First-principles data

At the r2SCAN level, Ir11Ni (P-6m2, no. 187) (remark: doubtful: it includes the strain energy of another functional's geometry) shows an energy of formation of 0.10 eV/atom. According to PBE, Ta2NbPO10 (Pmm2, no. 25) (remark: doubtful: it includes the strain energy of another functional's geometry) has an energy of formation of -2.32 eV/atom. According to PBE, CsCuO (Cmcm) (remark: doubtful: it includes the strain energy of another functional's geometry) has an energy of formation of -0.94 eV/atom. At the r2SCAN level, NiW2 (Fm-3m, no. 225) shows an energy of formation of 0.87 eV/atom. At the LAK level, Zr3WMo2N6 (P3m1, no. 156) (remark: doubtful: it includes the strain energy of another functional's geometry) shows an energy of formation of -0.77 eV/atom. According to SevenNet-l3i5 (machine-learned potential), Co2Ag2AlSb (P3m1) has an energy of formation of -0.03 eV/atom. According to PET-OMAD-S (machine-learned potential), w-BAs has an energy of formation of -0.01 eV/atom. At the PBE+U level, Na11Tl3Mn2O9 (P3, no. 143) shows an energy of formation of -1.41 eV/atom. According to PBEsol, ScInN2 (Amm2) (remark: doubtful: it includes the strain energy of another functional's geometry) has an energy of formation of -0.92 eV/atom. According to r2SCAN, Al6P2NAs3 (P31m, no. 157) (remark: doubtful: it includes the strain energy of another functional's geometry) has an energy of formation of -0.71 eV/atom. At the r2SCAN level, PbGeP2 (P3m1, no. 156) (remark: doubtful: it includes the strain energy of another functional's geometry) shows an energy of formation of 0.06 eV/atom. At the PET-OMAD-S (machine-learned potential) level, NaRbAu2 (Fm-3m) shows an energy of formation of 0.01 eV/atom.